1. ordered GeSe0.25S0.75 in P-1, Ir_Ge, ordered alloy, Wyckoff position 2i with 2 S and 1 Se neighbors at an average distance of 2.48 Å: HSE distance from the Ir atom to its nearest neighbour, S (charge +1) 2.36 Å, displacement of the Ir atom from the lattice site (charge +1) 0.91 Å, distance from the Ir atom to its nearest neighbour, S (charge 0) 2.35 Å, displacement of the Ir atom from the lattice site (charge 0) 0.90 Å, distance from the Ir atom to its nearest neighbour, S (charge -1) 2.34 Å, displacement of the Ir atom from the lattice site (charge -1) 0.93 Å